compound; space group; system; theory; remark; result
PtCoSi; F-43m; -; MACE-MPA-0 (machine-learned potential); -; "vL (polycrystal) 4.891 km/s; polycrystalline shear wave velocity 2.405 km/s; Debye temperature from elastic constants 334.0 K"
HfSbS4; C2/m; freestanding sheet, 2 layers; HSE06+D3(BJ); -; theoretical E_gap 0.0 eV
SnZr2(100) surface; Pnma; 8.9 Å film; r2SCAN meta-GGA; -; γ_surf 1.7 J/m^2
beta-Ta2N(11-20) surface; -; 5.3 Å film; r2SCAN meta-GGA; -; γ_surf 3.3 J/m^2
HfTiNbN3; P3m1; -; DFT (PBEsol); -; formation enthalpy -1.7 eV per atom
Ni2PdGe2; P1; -; r2SCAN+SOC; -; density of states N(E) averaged over approximately EF ± 0.4 eV 0.410 states/eV per atom
Ni7Mo6(10-11) surface; R-3m; 12.1 Å film; DFT-LDA; -; WF 4.3 eV
FeScC2(100) surface; P4/nmm; 8.3 Å film; PBEsol+DMFT; -; "maximum dynamically screened moment of a d shell in the paramagnetic state 2.351 Bohr magnetons; largest instantaneous d-electron local moment 2.618 Bohr magnetons"
Hf2TaC2N; P3m1; -; r2SCAN+SOC; -; density of states N(E) averaged over approximately EF ± 0.2 eV 0.248 states/eV per atom
CuMgP(10-10) surface; P6_3mc; 10.2 Å film; sX-LDA; -; ionization energy 4.4 eV
Al4NiRh2Ru; Amm2; -; r2SCAN meta-GGA; -; "a 4.154 angstrom; lattice constant b 5.965 angstrom; cell parameter along the c axis 8.306 angstrom"
Cd3S2Te(11-20) surface; P3m1; 8.5 Å film; HSE06 hybrid DFT; -; γ_surf 0.2 J/m^2
Al3Fe4V; P4/mmm; point defect Pt(Fe) (14-fold site), 1 in 16; r2SCAN meta-GGA; doubtful; "density of states N(E) averaged over approximately EF ± 0.4 eV 0.610 states/eV per atom; spin polarization near the Fermi level -42.21 %; total magnetization of the cell 5.11 Bohr magnetons; maximum local spin moment 1.992 Bohr magnetons"
Ni4Pt5; -; thin film exposing the (001) face, about 8 Å thick ({210} on the underlying cubic axes), with Ir for the outermost Ni; HSE06 hybrid DFT; doubtful; WF 5.2 eV
BSi2P; I-42d; -; r2SCAN meta-GGA; doubtful; conduction-band effective mass 0.30 m₀
ZrTa2MoS8; Pmm2; -; r2SCAN+D3(BJ); doubtful: two programs disagree under rVV10; magnetic moment 0.1 μ_B/atom